Simulation summary

1. reaction Cu(iPr-amd)* + O* → Cu(CH3CH(CH3)NC(CH3)NC(CH3)CH3)* + OH* on Cu(111), iPr-amd: N,N'-diisopropylacetamidinate: harmonic transition-state theory on RPBE//rev-vdW-DF2 log10 of the forward rate constant in s⁻¹ (200 °C, per site at unit coverages) 10.7, log10 of the forward rate constant in s⁻¹ (300 °C, per site at unit coverages) 11.2, log10 of the forward rate constant in s⁻¹ (400 °C, per site at unit coverages) 11.6, log10 of the backward rate constant in s⁻¹ (300 °C, per site at unit coverages) -0.5
2. the gas-phase reaction Al(CF3)Cl2 → Al(CF3)Cl + Cl: CCSD(T)//PBE0-D3(BJ) (remark: not checked against measurements) bond dissociation enthalpy at 298 K 483.1 kJ/mol
3. electron-impact ion-pair formation from gas-phase AlCl2(OSiH3) yielding AlCl2⁻ and rearranged SiH3O⁺: PBE0-D3(BJ)//ωB97X-D3(BJ) (remark: not checked against measurements) thermochemical threshold energy at 0 K 9.47 eV
4. polar o-phase (Pca21) ZrO2 (001) layer between two grounded Si-terminated NiSi2 (001) contacts, 8 cation planes thick, fluorite-type NiSi2 strained to fit the film, abrupt single-domain model, polarization counted from cubic fluorite, at the interface that the polarization points toward: r²SCAN+rVV10 (remark: not checked against measurements; the electrode is strained by up to 5.8%; an electrode reconstructed) areal density of contacts from the film's O to the electrode's Si 7.5 per nm², shortest length of contacts from the film's O to the electrode's Si 1.72 Å, mean length of contacts from the film's O to the electrode's Si 1.72 Å, areal density of contacts from the film's Zr to the electrode's Si 30.0 per nm², shortest length of contacts from the film's Zr to the electrode's Si 2.81 Å, mean length of contacts from the film's Zr to the electrode's Si 2.93 Å